Computed values

At the ωB97X-D3(BJ) (ωB97X-V for some structures) level, an intermediate of the gas-phase ligand exchange MoOF4 + Al(C2H5)3 → MoO(C2H5)F3 + Al(C2H5)2F (singlet, with both the old and the new bonds) shows a ΔS(298 K, 1 bar) relative to separated reactants of -181.4 J/(mol K). At the ωB97X-D3(BJ) level, an intermediate of the gas-phase ligand exchange NbCp(CO)4 + AlH3 → NbH(CO)4 + AlH2Cp (singlet, with both the old and the new bonds) shows a ΔS(298 K, 1 bar) relative to separated reactants of -148.6 J/(mol K), a r(Nb–Al) for the extra bond linking the two reactants of 3.24 Å, a Mayer bond order (MBO) of the additional Nb–Al bond linking the reactants of 0.22 and a Hirshfeld charge of the first reactant fragment of 0.17 e. At the ωB97X-D3(BJ) level, the product complex of the gas-phase protolysis Ru(Me-amd)2(CO)2 + HCOOH → Ru(Me-amd)(HCOO)(CO)2 + HMe-amd (singlet; HMe-amd: N,N'-dimethylacetamidine, Me-amd: N,N'-dimethylacetamidinate) shows a ΔS(298 K, 1 bar) relative to separated reactants of -198.3 J/(mol K) and a Hirshfeld charge of the first reactant fragment of 0.31 e. According to ωB97X-D3(BJ), an intermediate of the gas-phase ligand exchange Ta((CH3)3CN)(N(CH3)2)3 + SiH2Cl2 → Ta((CH3)3CN)(N(CH3)2)2Cl + SiH2ClN(CH3)2 (singlet spin state, old bonds retained alongside the new) has a ΔS(298 K, 1 bar) relative to separated reactants of -194.4 J/(mol K) and a Hirshfeld charge of the first reactant fragment of 0.17 e. According to ωB97X-D3(BJ), the pre-reaction complex of the gas-phase protolysis NbCl4F + HF → NbCl3F2 + HCl (in the singlet electronic state) has a ΔS(298 K, 1 bar) relative to separated reactants of -115.8 J/(mol K) and a Hirshfeld charge of the first reactant fragment of -0.12 e. According to ωB97X-D3(BJ), an intermediate in the gas-phase addition of BCl3 to CrO2Cl2 to form CrO(BCl2O)Cl3 (singlet spin state, old bonds retained alongside the new) has a ΔS(298 K, 1 bar) relative to separated reactants of -163.9 J/(mol K) and a Hirshfeld charge of the first reactant fragment of 0.08 e. According to ωB97X-D3(BJ), the reactant complex of the gas-phase oxidative addition Rh(hfac)(CO) + N2H4 → Rh(hfac)(NH2)2(CO) (singlet; hfac: hexafluoroacetylacetonate) has a ΔS(298 K, 1 bar) relative to separated reactants of -169.6 J/(mol K) and a Hirshfeld charge of the first reactant fragment of -0.26 e. At the ωB97X-D3(BJ) level, the post-reaction adduct of the vapor-phase protonolysis PtF6 + CH3C(O)OH → Pt(CH3C(O)O)F5 + HF (2S+1 = 3) shows a ΔS(298 K, 1 bar) relative to separated reactants of -129.5 J/(mol K), a Hirshfeld charge of the first reactant fragment of -0.43 e and a fragment spin population of reactant 1 of 1.07. According to ωB97X-D3(BJ), the product complex for the gas-phase protonolysis reaction Pt(NH2)2F4 + NH3 → Pt(NH2)3F3 + HF (in the singlet electronic state) (remark: spin-contaminated; a species has a lower, rearranged form) has a ΔS(298 K, 1 bar) relative to separated reactants of -133.3 J/(mol K). According to ωB97X-D3(BJ), the reactant complex of the gas-phase protolysis TaH3Cp2 + HCOOH → TaH2(HCOO)Cp2 + H2 (singlet) has a ΔS(298 K, 1 bar) relative to separated reactants of -153.5 J/(mol K) and a Hirshfeld charge of the first reactant fragment of 0.06 e. According to ωB97X-D3(BJ), the reactant complex of the gas-phase ligand exchange Ni(acac)2 + AlI3 → Ni(acac)I + Al(acac)I2 (triplet; acac: acetylacetonate) (remark: a ground state's spin is unsure) has a ΔS(298 K, 1 bar) relative to separated reactants of -202.5 J/(mol K). At the ωB97X-D3(BJ) level, a ligand-exchange intermediate for PtH(CH3)(CO)2(g) + SiH4(g) → PtH2(CO)2(g) + SiH3CH3(g) (S = 0, has the new Pt–H bond and the Pt–C bond to be cleaved, lacks the other reacting bonds) shows a ΔS(298 K, 1 bar) relative to separated reactants of -140.6 J/(mol K), a r(Pt–Si) for the extra bond linking the two reactants of 2.36 Å, a Mayer bond order (MBO) of the additional Pt–Si bond linking the reactants of 0.80, a r(C–H) for the extra bond linking the two reactants of 3.78 Å, a Mayer bond order (MBO) of the additional C–H bond linking the reactants of 0.13 and a r(H–Si) for the extra bond linking the two reactants of 2.48 Å.